Calculated properties

At the r2SCAN meta-GGA level, vacancy-ordered double perovskite Rb2SnCl6 (uniaxially strained by -1.5% along [110]) shows an effective mass of electrons of 0.52 m_e. At the r2SCAN meta-GGA level, ferroelectric LiTaO3 [R3c] shows an effective mass of electrons of 1.09 m_e. According to r2SCAN+D3(BJ), rock-salt NaBr [Fm-3m] has an effective mass of electrons of 0.33 m_e. According to PBE+D3(BJ), Li2PNbS6 [R3, no. 146] (uniaxially strained by -1% along [1-100]) has an effective mass of electrons of 1.36 m_e. At the GGA-PBE level, LiBaGaF6 [P312] shows an effective mass of electrons of 0.60 m_e. According to rev-vdW-DF2, K4HgP2 [R-3m, no. 166] has an effective mass of electrons of 0.28 m_e. At the GGA-PBEsol level, La5YO9 [Cm, no. 8] ((010) biaxial strain, ε∥ = -3.6%, ε⊥ = 0) shows an effective mass of electrons of 1.41 m_e. According to GGA-PBEsol, Ag2BiO3 [Pc, no. 7] (remark: doubtful: it relaxed to a cell whose proportions differ from the given one's by over 8%) has an effective mass of electrons of 1.62 m_e. According to GGA-PBEsol, monoclinic HfO2 [P21/c, no. 14] (under 9 GPa pressure) has an effective mass of electrons of 1.30 m_e. According to GGA-PBE, Ba4Ti2PtO10 [Cmce, no. 64] ([010] axis strained by +3%, remaining dimensions unchanged) has an effective mass of electrons of 1.39 m_e. At the GGA-PBEsol level, an atomically thin sheet of ZrMo2O8 (uniaxial strain of +1.6% in the sheet plane, transverse to the shortest primitive vector) shows an effective mass of electrons of 0.64 m_e. At the GGA-PBE level, Ba2TiSnO6 [P4/mmm, no. 123] shows an effective mass of electrons of 0.39 m_e. According to GGA-PBE, YInGeSiO7 [P1] (-1% biaxial strain in the (001) plane) has an effective mass of electrons of 0.40 m_e. At the mBJ level, ZrSi2GeO8 [P-1, no. 2] shows an effective mass of electrons of 0.78 m_e. According to r2SCAN meta-GGA, InGa5N6 [P3m1, no. 156] (biaxially strained by -1.5% in the (0001) plane) has an effective mass of electrons of 0.17 m_e. At the TASK level, B3Sb2As [Imm2, no. 44] (biaxially strained by -0.75% in the (001) plane) shows an effective mass of electrons of 0.28 m_e. At the r2SCAN meta-GGA level, Pb4SSeTe2 [P3m1] shows an effective mass of electrons of 1.03 m_e. At the GGA-PBEsol level, Ba3ZrTi2O9 [Pmm2, no. 25] ([001] axis strained by +2%, remaining dimensions unchanged) shows an effective mass of electrons of 0.72 m_e. According to GGA-PBE, hexagonal Y2O2S [P-3m1] has an effective mass of electrons of 0.68 m_e. According to rev-vdW-DF2, WMoSe2Te2 [Cm, no. 8] (uniaxially strained by +2.4% along [010]) has an effective mass of electrons of 0.54 m_e. At the GGA-PBE level, TiWO5 [Pmc21, no. 26] shows an effective mass of electrons of 1.01 m_e. According to GGA-PBEsol, CdZnSnO4 [Pmma, no. 51] (uniaxially strained by +1.5% along [001]) has an effective mass of electrons of 0.15 m_e. At the DFT-LDA level, CaPbSn2O6 [Pmm2] (at 2.5 GPa) shows an effective mass of electrons of 0.23 m_e. According to DFT-LDA, an atomically thin sheet of CdSn3O4 (uniaxial strain of -2% in the sheet plane, transverse to the shortest primitive vector) (remark: doubtful) has an effective mass of electrons of 2.62 m_e. According to PBEsol+D3(BJ), BaCl2 [Pnma, no. 62] (biaxially strained by -2.25% in the (100) plane) has an effective mass of electrons of 0.63 m_e. At the GGA-PBE level, Cs2PbSnCl6 [P4/m, no. 83] shows an effective mass of electrons of 0.27 m_e. According to GGA-PBEsol, AgCrS2 [R3m, no. 160] has an effective mass of electrons of 0.65 m_e. At the DFT-LDA level, PbSi4C5 [I-4, no. 82] shows an effective mass of electrons of 0.31 m_e. According to GGA-PBE, Pb2TiSnO6 [Amm2, no. 38] (remark: doubtful) has an effective mass of electrons of 1.00 m_e. At the r2SCAN meta-GGA level, SnSi4Ge5 [I-4, no. 82] (uniaxially strained by +1.6% along [001]) shows an effective mass of electrons of 0.26 m_e. At the LAK level, AlIn3PAs3 [Pm, no. 6] (under 1.5 GPa pressure) shows an effective mass of electrons of 0.09 m_e. At the GFN1-xTB (tight binding) level, NbW2ReS8 [Pmm2] (+1.6% uniaxial strain along [001], other dimensions held) (remark: doubtful: it relaxed to a cell whose proportions differ from the given one's by over 8%) shows an effective mass of electrons of 1.95 m_e.